DFT results

According to PBEsol, Pd4GeSi3 in Pm has a density of states within about 0.2 eV of the Fermi level of 0.238 states/eV per atom.
According to PBE, rock-salt LaSe in #225 has a density of states within about 0.2 eV of the Fermi level of 0.634 states/eV per atom, a mean Fermi velocity of 6.513 10⁵ m/s, a shear modulus (Hill average) of 32.40 GPa, a Young's modulus (Hill average) of 84.10 GPa, an elastic constant C11 of 171.0 GPa and an elastic constant C12 of 18.57 GPa.
According to PBE, PtNi6Al in P4/mmm has a density of states within about 0.2 eV of the Fermi level of 1.396 states/eV per atom, a spin polarisation near the Fermi level of -55.97 % and a largest spin moment on one atom of 0.343 μB.
According to vdW-DF2, TaWS2Se2 in P3m1 has a density of states within about 0.2 eV of the Fermi level of 0.443 states/eV per atom.
According to PBE, RhCuAl2 in P4/mmm (on the lattice of NiCuAl2) has a density of states within about 0.2 eV of the Fermi level of 0.281 states/eV per atom and a mean Fermi velocity of 7.345 10⁵ m/s.
At the PBEsol level, Fe2NiPdPt2 in #8 (+3.6% strain along the [100] axis, no transverse cell relaxation) shows a density of states within about 0.2 eV of the Fermi level of 0.897 states/eV per atom, a spin polarisation near the Fermi level of -52.18 % and a largest spin moment on one atom of 3.012 μB.
At the PBE level, C3GeSi4 in #8 (uniaxially strained by +1.5% along [010]) shows a density of states within about 0.2 eV of the Fermi level of 0.110 states/eV per atom.
At the SCAN level, CoNi3Ge2Si2 in P4mm (+1.6% uniaxial strain along [001]) shows a density of states within about 0.2 eV of the Fermi level of 0.192 states/eV per atom.
According to r2SCAN+SOC, Hg2SSe in #166 has a density of states within about 0.2 eV of the Fermi level of 0.462 states/eV per atom and a mean Fermi velocity of 4.640 10⁵ m/s.
At the PW91 level, B1 AlAs shows a density of states within about 0.2 eV of the Fermi level of 0.405 states/eV per atom and a mean Fermi velocity of 7.485 10⁵ m/s.
At the rSCAN level, Fe3NiP4 in #6 shows a density of states within about 0.2 eV of the Fermi level of 0.311 states/eV per atom.
According to PBEsol, delta-NW in #187 (+1% strain along the [1-100] axis, no transverse cell relaxation) has a density of states within about 0.2 eV of the Fermi level of 0.501 states/eV per atom, a mean Fermi velocity of 7.174 10⁵ m/s, an energy relative to the unstrained cell of 2.014 meV/atom and a uniaxial stress, positive in tension of 6.586 GPa.
According to PBEsol, La3Ga in Pm-3m has a density of states within about 0.2 eV of the Fermi level of 1.347 states/eV per atom and a mean Fermi velocity of 3.123 10⁵ m/s.
At the vdW-DF level, CoFe6Ni in #38 (ε_biax = +1% in the (001) plane, all other strains zero) shows a density of states within about 0.2 eV of the Fermi level of 0.905 states/eV per atom, a spin polarisation near the Fermi level of -46.74 % and a largest spin moment on one atom of 2.571 μB.
According to LDA, Mn in #225 (P = 4 GPa) (remark: doubtful) has a density of states within about 0.2 eV of the Fermi level of 1.500 states/eV per atom and a mean Fermi velocity of 4.014 10⁵ m/s.
Measurements on BaMoO3 (Pm-3m) find a shear modulus of 94 GPa (cubic perovskite). According to PBEsol, cubic perovskite BaMoO3 has a density of states within about 0.2 eV of the Fermi level of 0.363 states/eV per atom, a shear modulus (Hill average) of 95.88 GPa, a Young's modulus (Hill average) of 247.7 GPa, an elastic constant C11 of 341.8 GPa, an elastic constant C12 of 126.3 GPa and an elastic constant C44 of 88.70 GPa.